## pristine Cu(100), ordered monolayer of the alkyne C6H10 (R-C≡CH → RCC* + ½ H2, R = butyl), 5.26 molecules per nm², 2 per cell
rev-vdW-DF2 results
remark: this kind of calculation missed its lab check; such tilts were far too large
average inclination of the tails to the substrate normal: 16 deg